[r²SCAN+rVV10] HfRbSe2 [P-3m1, No. 164]: ρ = 6.71 g cm⁻³, energy relative to competing phases = 83 meV atom⁻¹, cohesive energy = 4.67 eV/atom, electronic DOS g(EF) = 0.46 per eV per atom